First-principles data

tetragonal Pt$_{5}$TiP in P4/mmm, No. 123, hafnium atom occupying a titanium lattice site (Hf$_{Ti}$), 1 in 4 by SCAN+rVV10 -> density of electronic states g(E) within roughly 0.4 eV on either side of the Fermi level 0.506 states/eV per atom
Ti5FeN6 in C2/m, neutral Fe-on-Ti antisite (site 3 of 3), 36-atom cell by LDA (remark: not the ground state) -> density of electronic states g(E) within roughly 0.4 eV on either side of the Fermi level 0.447 states/eV per atom, spin polarisation in the vicinity of the Fermi level -14.14 %, cell spin magnetic moment 14.86 Bohr magnetons, largest on-site spin moment 3.299 Bohr magnetons
tetragonal In$_{5}$PtZr in P4/mmm, No. 123, lead atom occupying an indium lattice site (Pb$_{In}$) (11-fold site), 1 in 20 by r²SCAN -> density of electronic states g(E) within roughly 0.4 eV on either side of the Fermi level 0.434 states/eV per atom
CaRhGe2 in C2/m, neutral Ge vacancy (site 3 of 3), 32-atom cell by r²SCAN -> density of electronic states g(E) within roughly 0.4 eV on either side of the Fermi level 0.473 states/eV per atom